Calculated properties

| Crystal | Symmetry | Method | Calculated Eg^dir [eV] |
|---|---|---|---|
| monoclinic C8H10Se4 | P21 | optB86b-vdW | 1.454 |
| cubic Be3HgS4 | P-43m | HSE06 | 3.435 |